Computed values

Formula  Symmetry  Case  Functional  Remark  Defect formation energy [eV]
ordered In0.5Al0.5As0.25Sb0.75  P-4m2  neutral aluminum vacancy (VAl), supercell size: 32 atoms, reference: pure elements  SCAN+rVV10  doubtful: it includes the strain energy of another functional's geometry  2.92